| Compound | Case | Functional | Remark | Result |
|---|---|---|---|---|
| amorphous In-Ga-Zn oxide (In:Ga:Zn = 3:1:1) | O atom (bonded to 3 In; 3.45 Å from the defect) at an O vacancy (charge +2; the missing O was bonded to 4 In; nearest metals In at 2.3 Å, In at 2.4 Å, In at 2.5 Å, In at 2.6 Å and In at 3.6 Å) | HSE06 on r²SCAN geometries | such values missed their lab check; a learned potential made the glass | C_Q (e²qQ/h) of ¹⁷O 4.70 MHz |
| amorphous Ga2O3 | O atom (bonded to 3 Ga; 2.99 Å from the defect) at an O vacancy holding one H (charge +1; as H on metal; the missing O was bonded to 3 Ga; nearest metals Ga at 1.7 Å, Ga at 1.9 Å, Ga at 2.5 Å, Ga at 3.1 Å and Ga at 3.5 Å) | HSE06 on r²SCAN geometries | such values missed their lab check; a learned potential made the glass | C_Q (e²qQ/h) of ¹⁷O 6.74 MHz |
| amorphous InGaZnO4 generated with a cooling rate of 270 K/ps | O atom (bonded to 3 Ga at 1.78 to 1.96 Å), defect-free, melt-quenched sample 7 | r2SCAN meta-GGA | such values missed their lab check; a learned potential made the glass | C_Q (e²qQ/h) of ¹⁷O 4.76 MHz; quadrupole asymmetry parameter η 0.58 |
| amorphous Ga-Zn-O with Ga:Zn = 5:1 | O atom (bonded to 3 Ga and 1 Zn at 1.96 to 2.15 Å), defect-free, melt-quenched sample 1 | r2SCAN meta-GGA | such values missed their lab check; a learned potential made the glass | C_Q (e²qQ/h) of ¹⁷O 2.40 MHz; quadrupole asymmetry parameter η 0.72 |
| amorphous In-Ga-Zn-O (In:Ga:Zn = 2:1:1) | O atom (neighbours Zn at 1.94 Å (which has 3 O), Zn at 1.96 Å (4 O), In at 2.16 Å (3 O), In at 2.17 Å (5 O); 2.89 Å from the defect) at an O vacancy holding one H (charge -1; as H on metal; the missing O was bonded to 3 In and 1 Zn; nearest metals Zn at 1.8 Å, In at 2.2 Å, In at 2.7 Å, In at 2.8 Å and In at 3.4 Å) | HSE06 on r²SCAN geometries | such values missed their lab check; a learned potential made the glass; it may ionize in a larger cell; metals trap two of the electrons, and in HSE06 such forms are almost never as stable as charge +1 | C_Q (e²qQ/h) of ¹⁷O 1.81 MHz; quadrupole asymmetry parameter η 0.25 |
| amorphous Ga-Zn-O with Ga:Zn = 1:1 | O atom (bonded to 2 Ga and 1 Zn; 3.28 Å from the defect) at an O vacancy (charge +2; the missing O was bonded to 2 Ga and 1 Zn; nearest metals Zn at 2.7 Å, Ga at 2.7 Å, Ga at 3.1 Å, Zn at 3.7 Å and Ga at 3.8 Å) | HSE06 on r²SCAN geometries | such values missed their lab check; a learned potential made the glass | C_Q (e²qQ/h) of ¹⁷O 5.93 MHz |
| amorphous In-Ga-O with In:Ga = 1:5 | O atom (bonded to 1 In and 2 Ga; 2.72 Å from the defect) at interstitial H (charge -1; as H on metal; nearest metals Ga at 1.7 Å, Ga at 1.8 Å, Ga at 2.3 Å, Ga at 2.8 Å and In at 3.3 Å) | HSE06 on r²SCAN geometries | such values missed their lab check; a learned potential made the glass; usually not the lowest form at this charge | C_Q (e²qQ/h) of ¹⁷O 6.59 MHz |
| amorphous In-Zn-O with In:Zn = 1:3 | O atom (bonded to 1 In and 3 Zn; 3.67 Å from the defect) at interstitial H (charge -1; as a hydroxyl; nearest metals In at 2.4 Å, Zn at 2.5 Å, Zn at 2.6 Å, Zn at 2.8 Å and Zn at 2.9 Å) | r2SCAN meta-GGA | such values missed their lab check; a learned potential made the glass; it may ionize in a larger cell; metals trap two of the electrons, and in HSE06 such forms are almost never as stable as charge +1; includes a lasting rearrangement of the glass | C_Q (e²qQ/h) of ¹⁷O 2.74 MHz; quadrupole asymmetry parameter η 0.79 |
| amorphous In-Ga-Zn oxide (In:Ga:Zn = 3:2:1) | O atom (bonded to 3 In and 1 Ga; 3.86 Å from the defect) at interstitial H (charge -1; as H on metal; nearest metals Zn at 1.8 Å, In at 1.9 Å, Ga at 2.9 Å, Zn at 3.1 Å and In at 3.1 Å) | LAK on r²SCAN geometries | such values missed their lab check; a learned potential made the glass; usually not the lowest form at this charge | C_Q (e²qQ/h) of ¹⁷O 2.69 MHz |
| amorphous In-Ga-Zn-O (In:Ga:Zn = 3:1:2) | O atom (bonded to 3 In and 1 Zn; 2.74 Å from the defect) at an O vacancy (charge 0; the missing O was bonded to 3 In; nearest metals In at 1.3 Å, In at 1.9 Å, In at 2.6 Å, In at 3.6 Å and Zn at 3.8 Å) | LAK on r²SCAN geometries | such values missed their lab check; a learned potential made the glass | C_Q (e²qQ/h) of ¹⁷O -1.19 MHz |
| amorphous In-Ga-Zn-O (In:Ga:Zn = 2:2:1) | O atom (bonded to 2 Ga and 1 Zn; 1.70 Å from the defect) at interstitial H (charge +1; as a hydroxyl; nearest metals Zn at 2.3 Å, Zn at 2.5 Å, In at 2.7 Å, Ga at 2.9 Å and Ga at 3.0 Å) | LAK on r²SCAN geometries | such values missed their lab check; a learned potential made the glass; includes a lasting rearrangement of the glass | C_Q (e²qQ/h) of ¹⁷O -3.42 MHz |
| amorphous In-Ga-Zn oxide (In:Ga:Zn = 10:1:1) | O atom (bonded to 3 In; 3.59 Å from the defect) at an O vacancy (charge +2; the missing O was bonded to 3 In and 1 Zn; nearest metals Zn at 2.1 Å, In at 2.2 Å, In at 2.3 Å, In at 2.3 Å and Ga at 3.4 Å) | LAK on r²SCAN geometries | such values missed their lab check; a learned potential made the glass | C_Q (e²qQ/h) of ¹⁷O 4.47 MHz |
| amorphous In-Zn-O with In:Zn = 1:2 | O atom (bonded to 1 In and 3 Zn; 2.94 Å from the defect) at an O vacancy (charge 0; the missing O was bonded to 2 In and 2 Zn; nearest metals In at 2.0 Å, Zn at 2.0 Å, Zn at 2.1 Å, In at 2.4 Å and Zn at 3.4 Å) | HSE06 on r²SCAN geometries | such values missed their lab check; a learned potential made the glass; it may ionize in a larger cell | C_Q (e²qQ/h) of ¹⁷O -4.38 MHz |
| amorphous In-Ga-Zn-O (In:Ga:Zn = 1:3:6) | O atom (bonded to 1 Ga and 2 Zn at 1.80 to 1.91 Å), defect-free, melt-quenched sample 3 | LAK on r²SCAN geometries | such values missed their lab check; a learned potential made the glass | C_Q (e²qQ/h) of ¹⁷O 3.55 MHz |
| amorphous In-Ga-Zn-O (In:Ga:Zn = 1:1:2) | O atom (bonded to 1 In and 2 Ga; 2.93 Å from the defect) at an O vacancy (charge +2; the missing O was bonded to 1 Ga and 2 Zn; nearest metals Zn at 2.4 Å, Zn at 2.5 Å, Ga at 3.0 Å, Zn at 3.6 Å and Zn at 3.6 Å) | LAK on r²SCAN geometries | such values missed their lab check; a learned potential made the glass | C_Q (e²qQ/h) of ¹⁷O 4.37 MHz |
| amorphous In-Ga-Zn-O (In:Ga:Zn = 5:1:6) | O atom (bonded to 1 In, 1 Ga and 1 Zn; 2.60 Å from the defect) at an O vacancy holding one H (charge +1; as H on metal; the missing O was bonded to 1 In, 1 Ga and 1 Zn; nearest metals Ga at 1.8 Å, In at 2.0 Å, Zn at 2.8 Å, In at 3.4 Å and Zn at 3.7 Å) | LAK on r²SCAN geometries | such values missed their lab check; a learned potential made the glass | C_Q (e²qQ/h) of ¹⁷O 4.57 MHz |
| amorphous In-Ga-O with In:Ga = 3:1 | O atom (bonded to 1 In and 2 Ga; 2.80 Å from the defect) at an O vacancy holding one H (charge +1; as H on metal; the missing O was bonded to 1 In and 2 Ga; nearest metals Ga at 1.7 Å, In at 2.2 Å, Ga at 2.4 Å, Ga at 2.7 Å and Ga at 3.5 Å) | HSE06 on r²SCAN geometries | such values missed their lab check; a learned potential made the glass | C_Q (e²qQ/h) of ¹⁷O 5.36 MHz |
| amorphous In-Ga-Zn-O (In:Ga:Zn = 5:1:3) | O atom (bonded to 3 In; 3.50 Å from the defect) at an O vacancy (charge +2; the missing O was bonded to 4 In; nearest metals In at 2.1 Å, In at 2.4 Å, In at 2.5 Å, In at 2.6 Å and Zn at 3.7 Å) | r2SCAN meta-GGA | such values missed their lab check; a learned potential made the glass | C_Q (e²qQ/h) of ¹⁷O 5.99 MHz; quadrupole asymmetry parameter η 0.58 |
| amorphous In-Zn-O with In:Zn = 1:5 | O atom (bonded to 2 In and 1 Zn at 1.99 to 2.10 Å), defect-free, melt-quenched sample 2 | r2SCAN meta-GGA | such values missed their lab check; a learned potential made the glass | C_Q (e²qQ/h) of ¹⁷O -4.52 MHz; quadrupole asymmetry parameter η 0.86 |
| amorphous In-Ga-O with In:Ga = 1:1 | O atom (bonded to 3 In and 1 Ga; 3.61 Å from the defect) at interstitial H (charge +1; as a hydroxyl; nearest metals Ga at 2.4 Å, In at 2.6 Å, In at 2.6 Å, In at 2.9 Å and In at 3.2 Å) | r2SCAN meta-GGA | such values missed their lab check; a learned potential made the glass | C_Q (e²qQ/h) of ¹⁷O 1.65 MHz; quadrupole asymmetry parameter η 0.78 |
| amorphous In-Ga-Zn oxide (In:Ga:Zn = 4:2:3) | O atom (bonded to 1 In and 3 Zn at 2.00 to 2.08 Å), defect-free, quenched sample 5 | HSE06 on r²SCAN geometries | such values missed their lab check; a learned potential made the glass | C_Q (e²qQ/h) of ¹⁷O -2.16 MHz |
| amorphous In-Zn-O with In:Zn = 1:1 | O atom (bonded to 2 In and 2 Zn at 2.01 to 2.26 Å), defect-free, melt-quenched sample 2 | HSE06 on r²SCAN geometries | such values missed their lab check; a learned potential made the glass | C_Q (e²qQ/h) of ¹⁷O 3.56 MHz |
| amorphous Ga-Zn-O with Ga:Zn = 1:2 | O atom (bonded to 4 Zn; 3.93 Å from the defect) at an O vacancy holding two H (charge +2; as one H on metal and a hydroxyl; the missing O was bonded to 2 Ga and 1 Zn; nearest metals Ga at 1.8 Å, Ga at 1.9 Å, Zn at 2.3 Å, Zn at 2.7 Å and Zn at 3.6 Å) | r2SCAN meta-GGA | such values missed their lab check; a learned potential made the glass | C_Q (e²qQ/h) of ¹⁷O -1.66 MHz; quadrupole asymmetry parameter η 0.19 |
| amorphous In-Ga-Zn-O (In:Ga:Zn = 1:2:1) | O atom (bonded to 1 In and 3 Ga; 3.86 Å from the defect) at interstitial H (charge -1; as H on metal; nearest metals Zn at 1.7 Å, Ga at 1.9 Å, Ga at 2.5 Å, Ga at 2.8 Å and Zn at 3.1 Å) | HSE06 on r²SCAN geometries | such values missed their lab check; a learned potential made the glass; usually not the lowest form at this charge; includes a lasting rearrangement of the glass | C_Q (e²qQ/h) of ¹⁷O 2.89 MHz |
| amorphous In2O3 | O atom (bonded to 4 In at 2.07 to 2.33 Å), defect-free, quenched sample 4 | r2SCAN meta-GGA | such values missed their lab check; a learned potential made the glass | C_Q (e²qQ/h) of ¹⁷O 1.49 MHz; quadrupole asymmetry parameter η 0.89 |
| amorphous In-Ga-Zn-O (In:Ga:Zn = 2:1:2) | O atom (bonded to 3 In and 1 Zn; 3.33 Å from the defect) at an O vacancy holding two H (charge 0; as two H on metals; the missing O was bonded to 2 In, 1 Ga and 1 Zn; nearest metals Zn at 1.9 Å, In at 2.2 Å, Ga at 2.3 Å, In at 2.6 Å and Zn at 3.1 Å) | LAK on r²SCAN geometries | such values missed their lab check; a learned potential made the glass; includes a lasting rearrangement of the glass; the sign means little, as η is near 1 | C_Q (e²qQ/h) of ¹⁷O -1.81 MHz |
| amorphous In-Ga-Zn oxide (In:Ga:Zn = 1:1:4) | O atom (bonded to 1 In, 1 Ga and 1 Zn at 1.83 to 2.08 Å), defect-free, quenched sample 1 | r2SCAN meta-GGA | such values missed their lab check; a learned potential made the glass; the sign means little, as η is near 1 | C_Q (e²qQ/h) of ¹⁷O 4.23 MHz; quadrupole asymmetry parameter η 0.91 |
| amorphous In-Ga-Zn-O (In:Ga:Zn = 4:1:1) | O atom (bonded to 2 In, 1 Ga and 1 Zn; 2.91 Å from the defect) at interstitial H (charge +1; as a hydroxyl; nearest metals Ga at 2.4 Å, In at 2.6 Å, In at 2.6 Å, In at 2.9 Å and Ga at 3.2 Å) | LAK on r²SCAN geometries | such values missed their lab check; a learned potential made the glass; the sign means little, as η is near 1 | C_Q (e²qQ/h) of ¹⁷O -4.08 MHz |
| amorphous In-Ga-Zn-O (In:Ga:Zn = 2:3:1) | O atom (bonded to 2 In and 2 Ga at 1.89 to 2.40 Å), defect-free, melt-quenched sample 1 | r²SCAN with semicore states | such values missed their lab check; a learned potential made the glass | C_Q (e²qQ/h) of ¹⁷O -3.70 MHz |